Task: estimate the PET-OMAD-S (machine-learned potential) result for InCuBa₂O₃S (space group P4/nmm, tetragonal) (+3% shear strain between [110] and [001]) (remark: doubtful: the cells may differ in a second way, such as a distortion that only some of them made, so their differences needn't come from the stated change).
Answer: energy relative to the unstrained cell 2.066 meV/atom

Q: What does GFN1-xTB (tight binding) give for Mo₃ZrS₈ (space group Imm2, orthorhombic) (+2% biaxial strain in the (010) plane) (remark: doubtful: it relaxed to a cell whose proportions differ from the given one's by over 8%)?
A: The energy relative to the unstrained cell is 7.941 meV/atom and the mean in-plane stress, positive in tension is 3.287 GPa.

Task: estimate the GGA-PBEsol result for RbKBrI (space group P4/mmm) (+0.8% biaxial strain in the (110) plane).
Answer: energy relative to the unstrained cell 0.486 meV/atom and mean in-plane stress, positive in tension 0.250 GPa

Task: estimate the r2SCAN+rVV10 result for GeSb₆S₁₀ (space group R3̄m, rhombohedral) (-3% biaxial strain in the (0001) plane).
Answer: energy relative to the unstrained cell 16.91 meV/atom and mean in-plane stress, positive in tension -3.870 GPa

Task: estimate the PET-OMat-S (machine-learned potential) result for ordered Hf₀.₅Zr₀.₅B₂ (space group P6/mmm, hexagonal) (-1% biaxial strain in the (10-10) plane).
Answer: energy relative to the unstrained cell 3.860 meV/atom and mean in-plane stress, positive in tension -6.262 GPa

Task: estimate the rigid-ion Morse (force field) result for ordered Mg₀.₅Zn₀.₅O (space group C2/m, monoclinic) (-1.5% biaxial strain in the (001) plane).
Answer: energy relative to the unstrained cell 4.950 meV/atom and mean in-plane stress, positive in tension -5.841 GPa

Q: What does GGA-PBEsol give for Hg₃SnS₄ (space group P4̄3m, cubic) (+2% biaxial strain in the (001) plane)?
A: The energy relative to the unstrained cell is 2.120 meV/atom and the mean in-plane stress, positive in tension is 0.627 GPa.

Q: What does LDA give for TaHf (space group Pm3̄m, cubic) (-2.25% biaxial strain in the (001) plane) (remark: doubtful)?
A: The energy relative to the unstrained cell is 6.078 meV/atom.

Q: What does PET-OMat-S (machine-learned potential) give for Al₃Ga₃N₅P (space group Pmm2, orthorhombic) (-1% uniaxial strain along [010])?
A: The energy relative to the unstrained cell is 0.839 meV/atom and the uniaxial stress, positive in tension is -2.173 GPa.

Task: estimate the PET-OMat-S (machine-learned potential) result for ZnAu₂PdY₄ (space group R3̄m, rhombohedral) (-1% uniaxial strain along [11-20]).
Answer: energy relative to the unstrained cell 0.538 meV/atom and uniaxial stress, positive in tension -0.752 GPa

Q: What does GFN1-xTB (tight binding) give for Ru₈Ta (space group I4/mmm, tetragonal) (+0.5% uniaxial strain along [001])?
A: The energy relative to the unstrained cell is 0.479 meV/atom and the uniaxial stress, positive in tension is 1.390 GPa.

Q: What does rVV10 give for C₁₀H₁₀O₂S₂ (space group C2/c, monoclinic) (+1.5% biaxial strain in the (010) plane)?
A: The energy relative to the unstrained cell is 0.449 meV/atom and the mean in-plane stress, positive in tension is 0.430 GPa.

Task: estimate the GFN1-xTB (tight binding) result for ordered Ga₀.₃₇₅Al₀.₆₂₅As (space group Cm, monoclinic) (+0.75% uniaxial strain along [001]).
Answer: energy relative to the unstrained cell 0.309 meV/atom and uniaxial stress, positive in tension 0.587 GPa

Q: What does PET-OMat-S (machine-learned potential) give for ordered In₀.₇₅Ga₀.₂₅P (space group Amm2, orthorhombic) (+0.75% biaxial strain in the (001) plane)?
A: The energy relative to the unstrained cell is 0.778 meV/atom and the mean in-plane stress, positive in tension is 0.660 GPa.

Q: What does EAM (force field) give for NiPtCoFe (space group Pmmm, orthorhombic) (+1% uniaxial strain along [010])?
A: The energy relative to the unstrained cell is 0.265 meV/atom and the uniaxial stress, positive in tension is 0.733 GPa.

Q: What does HSE give for Au₄NbMg₃ (space group P4/mmm, tetragonal) (-1% biaxial strain in the (001) plane)?
A: The energy relative to the unstrained cell is 1.275 meV/atom and the mean in-plane stress, positive in tension is -1.128 GPa.